Simulation summary

According to rMS-RPBEl, Sc2FeVO6 in R3 (-0.8% biaxial strain in the (0001) plane) has a net magnetic moment of 0.60 μB per atom.
According to hybrid DFT (HSE06), In6AlAs6P in R3m (-1% biaxial strain in the (0001) plane) has a strain normal to the (0001) plane of 0.608 %.
According to rMS-RPBEl, RhGe2 in Fm-3m has a density of states within about 0.2 eV of the Fermi level of 0.401 states/eV per atom and a mean Fermi velocity of 7.528 10⁵ m/s.
At the DFT (PBEsol) level, Sr2Cu2Al in R-3m (-1.2% biaxial strain in the (0001) plane) (remark: doubtful) shows an energy relative to the unstrained cell of 3.252 meV/atom.
According to DFT (r2SCAN), MnIr2Al in P4/mmm has a volume of 13.6 Å³ per atom.
At the GFN1-xTB (tight binding) level, B3AlP3As in Pmm2 shows a lowest optical phonon at the zone centre (negative if imaginary) of 49.26 cm⁻¹.
At the DFT (PBEsol) level, Sc4RhNi2Zn in R-3m shows a volume of 16.2 Å³ per atom.
According to DFT (r2SCAN), SnIrF6 in R-3 has a formation energy of -1.93 eV per atom.
According to DFT (PBEsol), W4Ge3Si5 in Cm (+2.4% biaxial strain in the (010) plane) has a volume of 14.5 Å³ per atom.
At the r²SCAN+D3(BJ) level, HfSn2Te6 in C2/m (-0.5% uniaxial strain along [001]) shows a volume of 32.2 Å³ per atom.
According to MACE-MPA-0 (machine-learned potential), Sc2Ir3Sn2 in R3m has a formation energy of -0.74 eV per atom.
At the DFT (r2SCAN) level, Ga2Al3N5 in Imm2 (remark: doubtful) shows a hole mass (harmonic mean over directions) of 0.878 m_e.
At the DFT (r2SCAN) level, Fe3Ir2Ni5 in P3m1 shows a net magnetic moment of 1.27 μB per atom.
According to SevenNet-l3i5 (machine-learned potential), Mg2NF in I41/amd has a formation energy of -1.83 eV per atom.
According to optB88-vdW, BaZrN2 in R-3m (+1.6% biaxial strain in the (10-10) plane) (remark: doubtful: the average over energy may be far from the value at the Fermi level itself, and can even change the other way) has a density of states within about 0.2 eV of the Fermi level of 0.144 states/eV per atom.
According to DFT (r2SCAN), Ca3ZnO in Pm-3m has a bulk modulus of 51 GPa.